Computed values

## Al8Mo3 [C2/m], Mo on Al's site, site of multiplicity 4 and symmetry m, lowest such form found, cell with β = 101°
RPBE + dilute-defect thermodynamics with r2SCAN vibrations results
remark: not checked against measurements
log10 ceq (per lattice site) at 400 °C, stoichiometric composition: -11.4
log10 ceq (per lattice site) at 400 °C, Al-rich by 0.2 at.%: -21.2
log10 ceq (per lattice site) at 400 °C, Mo-rich by 0.2 at.%: -2.7